Calculated properties

compound & space group & case & method & remark & calculated bandgap [eV] & observed \\
\hline
RuCoNi & I4mm & (100) surface, 10.2 Å film & HSE03 & - & 0.00 & - \\
B3 lithium chloride & - & - & r2SCAN meta-GGA & - & 6.71 & LiCl (rock-salt, Fm-3m): band gap 9.5 eV (approximate) \\
tetragonal K$_{2}$OsO$_{2}$Cl$_{4}$ (101) & No. 139 & thickness t = 16.3 Å & DFT (PBEsol) & doubtful: the cells may differ in a second way, such as a distortion that only some of them made, so their differences needn't come from the stated change & 1.54 & - \\
iron metagermanate clinopyroxene (001) & No. 15 & thickness t = 5.0 Å & HSE06 hybrid DFT & - & 2.45 & - \\
YAuCuSi$_{2}$ & - & (100) film, ~10 Å thick, outermost Au replaced by Ag & HISS & - & 0.00 & - \\
rhombohedral Sr$_{2}$AuAl (11$\bar{2}$0) & No. 160 & thickness t = 9.0 Å & HSE06 hybrid DFT & - & 0.00 & - \\
triclinic Fe$_{3}$PtNi$_{4}$ & No. 2 & - & DFT (PBEsol) & - & 0.00 & - \\
tetragonal B$_{2}$NP (100) & No. 115 & thickness t = 7.2 Å & PBEsol+D3(BJ) & doubtful: the gap is so narrow that the bands may be crossed or inverted & 0.03 & - \\